r2SCAN molecular dynamics run on WS2, W primary knock-on atom (PKA), 2H polytype, bonded to 6 S, 150-atom cell at 0 K, at r2SCAN+rVV10's lattice, kicked about 3° off the line of one of its bonds, towards that neighbour, 3° from pointing at a bonded neighbour, 130° from the c axis, on a line that passes 0.1 Å from the S atom 2.4 Å ahead (remark: not checked against measurements; from the kinematics of one head-on collision with a free atom) finished: minimum H ion energy to give the threshold recoil (for any lasting damage) = 1200 eV, minimum He ion energy to give the threshold recoil (for any lasting damage) = 312 eV, minimum B ion energy to give the threshold recoil (for any lasting damage) = 124 eV, minimum F ion energy to give the threshold recoil (for any lasting damage) = 76.6 eV, minimum Ar ion energy to give the threshold recoil (for any lasting damage) = 44.3 eV, minimum As ion energy to give the threshold recoil (for any lasting damage) = 31.6 eV
r2SCAN molecular dynamics run on WSe2, recoiling Se atom, 2H polytype, bonded to 3 W, 150-atom cell at 0 K, at r2SCAN+rVV10's lattice, kicked along [-1 0.04 0.96 0.42], 4° from pointing at a bonded neighbour, on a line that passes 0.2 Å from the W atom 2.5 Å ahead (remark: not checked against measurements; from the kinematics of one head-on collision with a free atom) finished: minimum H ion energy to give the threshold recoil (for any lasting damage) = 687 eV, minimum He ion energy to give the threshold recoil (for any lasting damage) = 186 eV, minimum B ion energy to give the threshold recoil (for any lasting damage) = 80.7 eV, minimum F ion energy to give the threshold recoil (for any lasting damage) = 54.7 eV, minimum Ar ion energy to give the threshold recoil (for any lasting damage) = 38.3 eV, minimum As ion energy to give the threshold recoil (for any lasting damage) = 34.2 eV